First-principles data

formula  method  remark  bond strength as the dissociation enthalpy at T = 298 K [kJ mol⁻¹]
gas-phase reaction CoCl2(PMe3) → CoCl2 + PMe3  r2SCAN-D4//PBE0-D3(BJ)  this method missed its lab check; a ground state's spin is unsure  136.2